{"compound": "La2YScGa4", "space_group": "P4/mmm", "method": "PBEsol", "density of states within about 0.2 eV of the Fermi level [states/eV per atom]": 0.563}
{"compound": "HfTiPtS6", "space_group": "Cm", "method": "r²SCAN", "hole mass (harmonic mean over directions) [m_e]": 1.057}